* w-AlN, O_i, net spin moment: 1 μB for charge -1, 0 μB for charge -2, metastable defect configuration for charge -1: HISS (remark: one charge is never the lowest (negative U); such values missed their lab check) E_rel (q = -1, from the q = -2 geometry) 1.17 eV, electron–phonon coupling strength (Huang–Rhys factor) in charge state -1, from the geometry of charge state -2 24, effective phonon energy at charge -1, -1/-2 configuration coordinate 45 meV, E_rel (q = -2, from the q = -1 geometry) 1.87 eV, electron–phonon coupling strength (Huang–Rhys factor) in charge state -2, from the geometry of charge state -1 38, effective phonon energy at charge -2, -1/-2 configuration coordinate 46 meV
* β-Si3N4(0001) with 6.0 NH2 and 6.0 NH per nm², band of the Si-N stretch of NH2 bonded to Hf and Si (4 modes per cell) at the reacting site after the step N-HfCl3* + N2H4 → N-HfCl2(NHNH2)* + HCl (earlier: HfCl4 binds at N-H and loses Cl as HCl), 1.5 nm² cell: rev-vdW-DF2 (remark: such values missed their lab check in r2SCAN+rVV10; the product may have lower forms) intensity-weighted mean harmonic frequency 776 cm^-1
* non-crystalline InGaZnO4, In atom (neighbours O at 2.12, 2.13, 2.14, 2.16, 2.19 and 2.24 Å; nearest metal Zn at 3.05 Å; 2.8 Å from the defect) at interstitial H (charge +1; as a hydroxyl; nearest metals Ga at 2.3 Å, In at 2.5 Å, Zn at 2.5 Å, In at 2.8 Å and In at 3.4 Å): LAK on r2SCAN geometries (remark: such values missed their lab check, which had only other elements; a learned potential made the glass; includes a lasting rearrangement of the glass) ¹¹⁵In NMR quadrupolar coupling parameter C_Q -53 MHz, electric field gradient asymmetry parameter 0.64
* amorphous Ga-Zn oxide (Ga:Zn = 5:1), Ga atom (bonded to 5 O; 2.43 Å from the defect) at interstitial H (charge +1; as a hydroxyl; nearest metals Ga at 2.4 Å, Ga at 2.4 Å, Ga at 2.4 Å, Ga at 2.5 Å and Ga at 2.9 Å): LAK on r2SCAN geometries (remark: such values missed their lab check; a learned potential made the glass) ⁷¹Ga quadrupolar coupling constant C_Q 17.0 MHz
* InSb (F-43m) with Te replacing 3.12% of the Sb atoms (4.5×10²⁰ cm⁻³), without spin-orbit coupling, r2SCAN+rVV10 cell size and shape kept as before doping, periodically spaced neutral dopants: TASK on r2SCAN geometries (remark: not checked against measurements) number of free electrons per dopant atom 1
* 3C-GaP, H_i, net spin moment: 1 μB for charge 0, 0 μB for charge -1, metastable defect configuration for charge -1: HISS (remark: one charge is never the lowest (negative U); this method missed its lab check) (-/0) defect level above the top of the valence band 1.90 eV, (-/0) defect level below the bottom of the conduction band 0.64 eV
* glassy La2Hf2O7, reaction La-O + HCl → La-Cl + H-O of one molecule with one La-O bond, bond length 2.55 Å (representative site), attacked La bonded to 8 O, leaving O bonded to 2 Hf and 2 La, angles to the bond 95°, 99° and 129°, prior to molecule arrival: r2SCAN+rVV10 (remark: a learned potential made the glass) Bader charge on La at the site of attack 2.14 e, Bader charge q(O) of the leaving atom -1.35 e
* bare Ir(111), C atom (bonded to 2 H, and to 2 Ir of the surface) of intact adsorbed CH2, coverage 0.98 per nm²: r2SCAN ΔSCF on r2SCAN+rVV10 geometries (remark: at best metastable, as a reacted form is lower) C 1s binding energy (referenced to the Fermi level, calibrated to one measured line) 282.98 eV
* ZB InP, Sb_In, total magnetic moment 0 μB for q = +2 and 1 μB for q = +1: DD-r2SCAN + one-dimensional multiphonon theory with HSE06 coupling (remark: from an extrapolated curve; such values missed their lab check badly, and real capture can be far faster) direct MPE electron capture cross section at 300 K (initial charge +2) 3e-14 cm²
* pristine Ta(110), C atom (bonded to 3 F and C; one of 2 alike) of intact adsorbed hexafluoroacetylacetone (enol), at a coverage of 0.81/nm²: PBEsol ΔSCF on r2SCAN+rVV10 geometries (remark: its lab check passed, but had no case like this) C 1s binding energy (referenced to the Fermi level, calibrated to one measured line) 291.43 eV
* monoclinic HfO2 (space group P21/c), Ta on Hf's site next to Y on Hf's site, in its lowest form at each charge: HSEsol (remark: the supercell may bias an open shell's anisotropy; not checked against measurements) lowest principal value of the elastic dipole tensor for q = -1, EF = E_VBM (positive = expansive) 4.9 eV, intermediate principal value of the force dipole tensor (elastic dipole, positive for dilation of the crystal) in the -1 charge state, EF at the valence band top 5.8 eV, elastic dipole tensor, max. principal value (q = -1, EF at VBM, > 0 for expansion) 10.6 eV
* Al(dmap)(CH3) adsorbed on Al-terminated θ-CuAl2(001) precovered with 3.3 dmap per nm², 1.83 nm² cell, dmap: 1-dimethylamino-2-propoxide: rev-vdW-DF2 intramolecular Al–C bond length of the adsorbed species 1.99 Å, maximum C-C bond length within the adsorbate 1.54 Å, intramolecular Al–O bond length of the adsorbed species 1.79 Å, intramolecular C–O bond length of the adsorbed species 1.41 Å, intramolecular Al–N bond length of the adsorbed species 2.10 Å, longest carbon-nitrogen bond length in the adsorbate 1.49 Å
* reconstructed α-cristobalite SiO2(101) bearing NH2, after substitution of 0.6 NH2/nm² by F, 1.63 nm² surface cell: r2SCAN+rVV10 (remark: the surface is metastable, as it has a lower form) back-bond scission count per cell 0
* amorphous 1:1:2 indium-gallium-zinc oxide, O atom (bonded to 2 Ga and 1 Zn; 3.86 Å from the defect) at an O vacancy (charge +2; the missing O was bonded to 4 Zn; nearest metals Zn at 2.2 Å, Zn at 2.5 Å, Zn at 2.6 Å, Ga at 3.3 Å and Ga at 3.6 Å): LAK on r2SCAN geometries (remark: such values missed their lab check; a learned potential made the glass) C_Q (e²qQ/h) of ¹⁷O 5.04 MHz
* rutile SnO2 (space group P42/mnm), Ir on Sn's site, charge +2, spin 1/2, about D2h symmetry, nucleus: Ir with 6 O at 1.87 to 1.95 Å, part of the defect and with the most spin: HSE06 hybrid DFT Voronoi atomic spin population ρ 0.569 electrons, s-orbital spin population in the atom's PAW sphere 0.029 electrons, l = 1 component of the spin population in the atom's PAW sphere 0.004 electrons, d contribution to the site's PAW-sphere spin magnetisation 0.584 electrons
* Sb2Te3, Te PKA, tetradymite structure, PKA bonded to 3 Sb, 140-atom supercell at 0 K, r2SCAN+rVV10 lattice constants, recoil direction [0.68 -1 0.32 0.05], 28° off the nearest bond direction, impact parameter 1.2 Å to the Te atom 4.1 Å ahead, single trajectory at a PKA energy of 18.8 eV: PBEsol on r2SCAN geometries (remark: not checked against measurements) E_stored (relaxed defect configuration) 2.89 eV
* cubic Y2O3 (space group Ia-3, no. 206), Hf_Y, charge 0, spin 1/2, on the Y site with 6 O at a mean 2.28 Å, about C1 symmetry, nucleus: O with 4 Y at 2.21 to 2.29 Å, 4.47 Å from the atom with the most spin: DD-PBE0 on HSE06 geometries (remark: the sign means little, as η is near 1) ¹⁷O quadrupole coupling constant -0.91 MHz
* Cl-terminated Ge(100)-(2×1) (one Cl per dimer atom), one impact of a neutral 25 eV Ar atom, normal incidence aimed 0.90 Å from Cl and 0.65 Å from Ge, the first 2.0 Å above the top and the second at the top, slab at 0 K, host's highest atom as depth zero with negative values above it: r2SCAN molecular dynamics (remark: one trajectory, not a mean) nearest-neighbor distance dNN of the projectile at 37.5 fs 2.58 Å, nearest-neighbor distance dNN of the projectile at 48.2 fs 2.89 Å, nearest-neighbor distance dNN of the projectile at 70.5 fs 2.45 Å, nearest-neighbor distance dNN of the projectile at 116.8 fs 2.68 Å, nearest-neighbor distance dNN of the projectile at 137.2 fs 2.67 Å, nearest-neighbor distance dNN of the projectile at 179.8 fs 3.72 Å
* HfZrO4 (space group Pc, no. 7), (La_Zr–Ta_Hf) defect complex, ordered phase of the alloy, minimum-energy defect configuration at each q: r2SCAN meta-GGA (remark: the supercell may bias an open shell's anisotropy; not checked against measurements) sensitivity of the defect formation energy to biaxial tensile strain in the (001) plane, charge state -1, electron chemical potential at the VBM -210 meV/%, linear coefficient of E_f(ε) for uniaxial stress in the [100] direction, ε > 0 in tension, charge state -1, εF at the VBM -23 meV/%
* the aqueous conversion of [Co(C5H7O2)(OH)(H2O)3]⁺ (octahedral, singlet, ligand bound by 2 carbonyl O) to [Co(C5H7O2)(OH)(H2O)3]⁺ (octahedral, quintet, ligand bound by 2 carbonyl O), ligand, in any protonation state: acetylacetonate: LC-ωPBE-D3(BJ)/SMD//B3LYP-D4 with no outer waters (remark: not checked against measurements) standard Gibbs energy change (ΔG°, 25 °C) 28.6 kJ mol⁻¹
* MgZnO2:Zr (space group Pmc2₁) with Zr substituting 6.25% of Mg, [Zr_Mg] = 1.3×10²¹ cm⁻³, long-range-ordered alloy, regularly spaced neutral dopants, constrained to the pristine r2SCAN cell, no SO coupling: TASK on r2SCAN geometries (remark: not checked against measurements) Fermi energy measured from the bottom of the conduction band 1.457 eV
* aqueous-phase reaction of OH⁻ with Si(OH)3-SiF3 (Si cluster model) that breaks the Si-Si bond, with 3 extra explicit water molecules and 1 M etchant, via an associative route other than the lowest route identified: ωB97M-V/SMD//B3LYP-D4 (remark: this method missed its lab check) Gibbs free energy barrier at 25 °C (largest rise from the reactants or any preceding minimum) 74.7 kJ mol⁻¹
* pristine Cu(100), surface Cu atom (bonded to H and 8 Cu; level with the adsorbate-free surface's top heavy atom; one of 4 alike) beside the adsorbed product of the step H2O → OH* + H* (H2O dissociates at a bond to H), at a coverage of 0.99/nm²: r2SCAN on r2SCAN+rVV10 geometries (remark: the product may have lower forms) net Bader charge of the copper atom in the ground state 0.05 e, atoms-in-molecules (AIM) charge on Cu with the core vacancy present and its charge counted 0.51 e
* gaseous WClI4: ωB97X-D3(BJ) μ_tot 0.92 D